Compound, Symmetry, System, Functional, Result
La2SiO5 (310), #36, -, r2SCAN meta-GGA, semilocal electron affinity χ = E_vac − E_C 1.01 eV; ionisation energy I at the semilocal level 5.37 eV
Ba5Ta2O9(O2), #63, -, r2SCAN meta-GGA, formation enthalpy -3.04 eV atom⁻¹
AlZr3Ge2Te3, #156, -, r2SCAN+rVV10, atomic volume 25.4 Å³ per atom
CdIn4As4Se, #160, "V(Se)^0, at the Se-rich extreme", r2SCAN+rVV10, formation energy E_f 2.85 eV
Gd6O(CO3)6(OH)4, P3, -, r2SCAN meta-GGA, formation enthalpy -2.37 eV atom⁻¹
Pt2PbSb (platinum lead antimonide), #59, -, DFT (PBEsol), incompressibility 124 GPa
Pt4BeGe2Si, #4, -, DFT (PBEsol), formation enthalpy -0.61 eV atom⁻¹
Tl2Zr8Te9 (thallium zirconium telluride), #160, -, r2SCAN+rVV10, formation enthalpy -0.94 eV atom⁻¹